DFT results

When PH3* on Al-terminated Ni2Al3(10-11) is calculated with RPBE//rev-vdW-DF2 (remark: the same calculation in rev-vdW-DF2 missed its lab check on binding energies), the harmonic Gibbs free energy of adsorption at 10 Pa and 200 °C is 0.74 eV, the harmonic Gibbs free energy of adsorption at 10 Pa and 300 °C is 0.96 eV and the harmonic Gibbs free energy of adsorption at 10 Pa and 400 °C is 1.17 eV.

We ran r2SCAN+rVV10//rev-vdW-DF2 on Al(iPr-amd)(C2H5)2 adsorbed on Al-terminated NiAl(100) (iPr-amd: N,N'-diisopropylacetamidinate) (remark: the same calculation in rev-vdW-DF2 missed its lab check on binding energies; a bond is so stretched that an adsorbate may be little more than its pieces) and found that its harmonic Gibbs free energy of adsorption at 10 Pa and 200 °C is -0.68 eV, its harmonic Gibbs free energy of adsorption at 10 Pa and 300 °C is -0.31 eV and its harmonic Gibbs free energy of adsorption at 10 Pa and 400 °C is 0.06 eV.

When Al(N(CH3)2)2(acac) adsorbed on Al/Cu-terminated θ-CuAl2(101) (acac: acetylacetonate) is calculated with optB88-vdW//rev-vdW-DF2 (remark: the same calculation in rev-vdW-DF2 missed its lab check on binding energies), the harmonic Gibbs free energy of adsorption at 10 Pa and 200 °C is -0.62 eV, the harmonic Gibbs free energy of adsorption at 10 Pa and 300 °C is -0.29 eV and the harmonic Gibbs free energy of adsorption at 10 Pa and 400 °C is 0.03 eV.

When Al(Me-amd)(C2H5)2 on CoAl(110) terminated by both Al and Co (Me-amd: N,N'-dimethylacetamidinate) is calculated with rev-vdW-DF2 (remark: this method missed its lab check on binding energies), the harmonic Gibbs free energy of adsorption at 10 Pa and 200 °C is -0.27 eV and the harmonic Gibbs free energy of adsorption at 10 Pa and 300 °C is 0.08 eV.

When Rh(C2H4)2Cp adsorbed on Rh(100) is calculated with optB88-vdW//rev-vdW-DF2 (remark: the same calculation in rev-vdW-DF2 missed its lab check on binding energies; an adsorbate's ring lies on the surface, and has nearly left its metal; some starts fell apart, so it may be short-lived), the harmonic Gibbs free energy of adsorption at 10 Pa and 200 °C is -1.98 eV, the harmonic Gibbs free energy of adsorption at 10 Pa and 300 °C is -1.69 eV and the harmonic Gibbs free energy of adsorption at 10 Pa and 400 °C is -1.40 eV.

We ran r2SCAN+rVV10//rev-vdW-DF2 on IrF6 adsorbed on Ir(100) (remark: the same calculation in rev-vdW-DF2 missed its lab check on binding energies) and found that its harmonic Gibbs free energy of adsorption at 10 Pa and 200 °C is -1.64 eV, its harmonic Gibbs free energy of adsorption at 10 Pa and 300 °C is -1.39 eV and its harmonic Gibbs free energy of adsorption at 10 Pa and 400 °C is -1.15 eV.

When HfI4(ads) on HfSi(210) (Si-term., b < c < a) is calculated with RPBE//rev-vdW-DF2 (remark: the same calculation in rev-vdW-DF2 missed its lab check on binding energies), the harmonic Gibbs free energy of adsorption at 10 Pa and 200 °C is -0.04 eV, the harmonic Gibbs free energy of adsorption at 10 Pa and 300 °C is 0.24 eV and the harmonic Gibbs free energy of adsorption at 10 Pa and 400 °C is 0.52 eV.

We ran r2SCAN+rVV10//rev-vdW-DF2 on AlH2(iPr-amd) adsorbed on Al/Cu-terminated η2-CuAl(001) (axes b < c < a) (iPr-amd: N,N'-diisopropylacetamidinate) (remark: the same calculation in rev-vdW-DF2 missed its lab check on binding energies) and found that its harmonic Gibbs free energy of adsorption at 10 Pa and 200 °C is -0.93 eV, its harmonic Gibbs free energy of adsorption at 10 Pa and 300 °C is -0.62 eV and its harmonic Gibbs free energy of adsorption at 10 Pa and 400 °C is -0.30 eV.